Ir3Cd3AlAs [Pmm2] by SevenNet-0 (machine-learned potential) (remark: doubtful: it relaxed to a cell whose proportions differ from the given one's by over 8%; without LO-TO splitting) -> highest-frequency Γ mode without LO–TO splitting 350 cm-1
anti-CdI2-type dititanium oxide [P-3m1], -1.5% biaxial strain in the (0001) plane by PBE -> frequency of the lowest Γ-point optical mode (negative values denote imaginary frequencies) 164.3 cm-1
trigonal ZnSn2SeTe2 [P3m1] by HSE06 -> calculated direct gap E_g,dir 1.099 eV
rhombohedral AuNi4Mn2Si [R-3m] by PBEsol -> density of states N(E) averaged over approximately E_F ± 0.2 eV 0.701 states/eV per atom, spin polarization near the Fermi level -27.20 %, maximum site-projected spin moment 3.204 Bohr magnetons
tetragonal Cu3Co3Fe2 [P4mm], +2.4% biaxial strain in the (001) plane by SevenNet-0 (machine-learned potential) -> elastic strain energy 4.531 meV/atom, avg. in-plane stress (+ = tension) 2.460 GPa
tetragonal AlGa3As4 [P-4m2], +2% biaxial strain in the (001) plane by GFN1-xTB (tight binding) (remark: without LO-TO splitting) -> highest-frequency Γ mode without LO–TO splitting 321 cm-1
Ge5C3 [P-43m], +2% uniaxial strain along [001] by GFN1-xTB (tight binding) -> atomic volume 15.4 Å^3/atom
trigonal ZrWSSe3 [P3m1], on the lattice of WMoSSe3 by PBE+D3(BJ) -> average distance from each atom to its closest neighbor 2.531 angstrom, ⟨d_NN⟩ (Zr site, 6-fold coordination) 2.567 angstrom